With r2SCAN+rVV10 with HSE06 band edges, we obtain for a cubic HfPdSn (110)/cubic cadmium telluride (110) junction a VBO (HfPdSn relative to CdTe) of 0.926 eV and a CBO (HfPdSn relative to CdTe) of 0.215 eV.

Calculations on Pnma BaI2(100) on Pmc21 AlGaN2(100) [wurtzite (11-20)] with r2SCAN+rVV10 yield a work of separation per unit area of 0.459 J m-2, a minimum interfacial distance of 2.77 Å and an interfacial dipole shift of 0.157 eV.

Calculations on orthorhombic LaRh (010) on top of c-BN (110), coincidence cell 2 with r2SCAN+rVV10 (remark: this method failed a lab check: work of separation) yield a work of separation per unit area of 0.965 J m-2.

With r2SCAN+rVV10 with HSE06 band edges, we obtain for a MoTeS/MoSTe heterobilayer (remark: unreliable, as it has next to no gap; this method failed a lab check: barrier for holes) a VBO (MoSTe relative to MoTeS) of 1.13 eV.